Simulation summary

[HSE06] SiO2 on Si(001) (model 3), Si dangling bond (backed by three Si, a centre of the Pb family) near the interface, 0.9 Å into the Si from interface 1, total charge 0, reaction: Si-H + H2O → Si-OH + H2 (remark: one path at one site in one model; not checked against measurements): transition state (TS) energy with the non-interacting neutral passivated defect and H2O gas molecule as the reference = 1.57 eV, final-state energy relative to the isolated neutral passivated site and gas-phase H2O = -0.19 eV
[r²SCAN ΔSCF] amorphous In-Ga-Zn oxide (In:Ga:Zn = 1:4:1), Ga atom (neighbours O at 1.83, 1.83, 1.85 and 1.89 Å; nearest metal Zn at 2.96 Å), defect-free, quenched sample 4 (remark: not checked against measurements; a learned potential made the glass): Ga 2p XPS binding energy shift vs. the mean over Ga atoms in the defect-free film = -0.35 eV
[HSE06 on r²SCAN geometries] amorphous Ga-Zn-O with Ga:Zn = 5:1, O atom (bonded to 2 Ga and 1 Zn at 1.82 to 1.91 Å), sample 5, generated by quenching, no defect introduced (remark: such values missed their lab check; a learned potential made the glass): ¹⁷O quadrupole coupling C_Q (eQV_zz/h) = 5.60 MHz
[PBEsol ΔSCF on r²SCAN+rVV10 geometries] non-crystalline Al2O3 carrying 7.2 OH per nm² of surface, C atom (bonded to H, 2 C and Zr; one of 5 alike) of intact adsorbed ZrCp(NMe2)3, surface coverage 0.45 nm⁻² (remark: not checked against measurements; one small patch, and a learned potential made the glass; the surface is metastable, as it has a lower form; at best metastable, as a reacted form is lower; a bond of the surface opens): ΔE_B(C 1s) relative to C(H, 2 C, Zr) in gaseous ZrCp(NMe2)3 = 0.40 eV